## C$_{6}$H$_{8}$N$_{4}$O$_{4}$ (Cc)
r2SCAN + spin-orbit coupling results
r²SCAN bandgap including SOC: 2.44 eV

## NpBiNa$_{2}$O$_{6}$ (P2$_{1}$/c), 237Np Mössbauer spectrum
r²SCAN results
δ(Np) relative to NpAl$_{2}$: -80 mm/s